Calculated properties

Within r2SCAN+rVV10, a wurtzite Al0.67Sc0.33N(0001) film sandwiched between two Mo(110) electrodes under short-circuit boundary conditions (8 cation planes thick, ordered alloy with zigzag chains of the rarer cation, bcc Mo strained to fit the film, single domain, with Ga in place of all the outermost cations at its top interface, polarized away from the top interface, at the interface that the polarization points toward) (remark: not checked against measurements; an interface reacted) is found to have an area-normalised count of contacts from film scandium to electrode molybdenum of 18.1 per nm², a shortest distance from a film scandium atom to an electrode molybdenum atom of 2.77 Å and an average Sc–Mo contact length (Sc in the film, Mo in the electrode) of 3.49 Å.